Compound  Symmetry  Case  Method  Calculated band gap E<sub>g</sub> [eV]
La<sub>2</sub>NiGa<sub>6</sub>(110) surface  Fm-3m  film 12.5 angstroms in thickness  v2-sregTM  0.00
Au5Ag2In3  C2/c  (001) surface, 10.3 Å film  HISS  0.00
InAu<sub>2</sub>SbBi<sub>2</sub>  -  (11-20)-cut slab, ~9 Å thick, indexed on the ordered crystal's axes, outermost In replaced by Ag  HSE06  0.00
BeZn<sub>3</sub>Te<sub>4</sub>  P-43m  -  r2SCAN  2.31
V<sub>4</sub>NiGa(100) surface  Cmmm  film 9.8 angstroms in thickness  HISS  0.00
Ta<sub>4</sub>W  -  (100)-cut slab, approx. thickness: 7 Å, orientation: {210} (parent cubic basis)  PBEsol  0.00
La<sub>4</sub>GaSb(100) surface  C2/c  film 4.1 angstroms in thickness  HISS  0.00
Te<sub>2</sub>As<sub>2</sub>S  P-1  -  HISS  0.58
Ti<sub>2</sub>TaBi(110) surface  P4/mmm  film 9.8 angstroms in thickness  HSE06  0.00
Ag<sub>5</sub>Al<sub>2</sub>(110) surface  I4/mmm  film 8.7 angstroms in thickness  HSEsol  0.00
InClBr2  P1  sheet, 1 layer  HSE06+D3  4.50
CaScTaIr<sub>2</sub>(100) surface  I-4m2  film 6.5 angstroms in thickness  HSE06  0.00